the reaction SiFI3* → SiI3* + F* on Ni-terminated δ-Ni2Si(100) (axes b < a < c) was studied in harmonic transition-state theory on RPBE//rev-vdW-DF2 (remark: only an estimate, as no saddle converged; further bonds break past the saddle), where its log10 of the rate constant of the forward reaction in s⁻¹ at 200 °C equals 6.3, its log10 of the rate constant of the forward reaction in s⁻¹ at 300 °C equals 7.5, its log10 of the rate constant of the forward reaction in s⁻¹ at 400 °C equals 8.3, its log10 of the reverse rate coefficient in s⁻¹ per surface site at 300 °C, for unit coverages of the reacting species equals 1.4 and its log10 of the reaction probability per gas-surface collision at 300 °C equals -6.4.
Within r2SCAN+rVV10, TiCl4 adsorbate on non-crystalline InGaZnO4 with an areal density of 6.9 OH groups per nm² (adsorbed without dissociation, 0.86/nm²) (remark: one small patch, and a learned potential made the glass; the surface is metastable, as it has a lower form; a bond of the surface opens) is found to have a distortion energy of the surface on adsorption of 3.82 eV, an energy cost of distorting the adsorbate from its free geometry to its adsorbed geometry of 3.07 eV, an interaction energy of adsorbate and substrate frozen in their adsorbed geometries of -9.24 eV, a non-local dispersion part of the adsorption energy of -0.50 eV, a zero-point vibrational energy difference upon adsorption of 0.03 eV and a highest adsorbate harmonic frequency of 904 cm^-1.
Within scalar-relativistic Hartree-Fock, an isolated pair of neutral W and Pb atoms (lowest electronic state found, head-on collision, by centre-of-mass energy) (remark: not checked against measurements; lacks spin-orbit coupling, which matters here) is found to have a minimum interatomic separation R_min in a collision at 1 eV of 2.402 Å, a minimum interatomic separation R_min in a collision at 3 eV of 2.180 Å, a minimum interatomic separation R_min in a collision at 10 eV of 1.898 Å, a minimum interatomic separation R_min in a collision at 30 eV of 1.622 Å and a minimum interatomic separation R_min in a collision at 100 eV of 1.308 Å.
Li on C's site in 3C-SiC [F-43m] (charge +3, Li relaxed off the site, like an interstitial beside a vacancy, no free-carrier scattering, 1e20 defects/cm³) was studied in PBEsol (partly with r2SCAN force constants) + T-matrix and Boltzmann transport (remark: the same calculation in r2SCAN missed its lab check on dopants that give free carriers; the defect's scattering is probably a little low; may not be converged in the phonon mesh; from a small supercell, whose images affect the defect strongly), where its drop in κ_lat at T = 300 K equals 60 % and its defect contribution to the thermal resistivity at 300 K equals 3.1 m K/kW.
a free-standing (001) slab of monoclinic (P21/c) HfO2 with 8 cation layers (H2O coverage of 2 per 26 Å² on each side) was studied in r2SCAN+rVV10 (remark: not checked against measurements; sensitive to the arrangement of H), where its magnitude of the vacuum potential step across the slab equals 0.00 eV and its change in ionization potential relative to the bare film (from the bulk VBM, averaged over both surfaces) equals -1.46 eV.
Within HSE06 on r2SCAN geometries, the recoil ejection of O(CH3) from the surface of α-cristobalite SiO2(101) with 4.9 OCH3 per nm² (whole O(CH3) group kicked along the outward surface normal, 1 O–Si bond to the surface, group's O atom 1.83 Å below the topmost atom, 1.63 nm² cell, 0 K) (remark: not checked against measurements) is found to have an energy cost of removing a neutral O(CH3) group with both fragment and surface held rigid of 5.34 eV.
Within DFT (r2SCAN), the N_i–Al_Ga center in wurtzite gallium(III) nitride [P63mc, hexagonal] (charge -1, C1 symmetry, local vibrational mode: the 2nd highest of 8) is found to have an isotopic shift in harmonic frequency on replacing the defect's ¹⁴N with ¹⁵N of -10.5 cm^-1.
Within harmonic transition-state theory on rev-vdW-DF2, the reaction CuO(hfac)* → Cu(hfac)* + O* on Cu(111) (hfac: hexafluoroacetylacetonate) (remark: this method missed its lab check on barriers) is found to have a log10 of the rate constant of the forward reaction in s⁻¹ at 200 °C of 8.1, a log10 of the rate constant of the forward reaction in s⁻¹ at 300 °C of 8.8, a log10 of the rate constant of the forward reaction in s⁻¹ at 400 °C of 9.4 and a log10 of the reverse rate coefficient in s⁻¹ per surface site at 300 °C, for unit coverages of the reacting species of 10.2.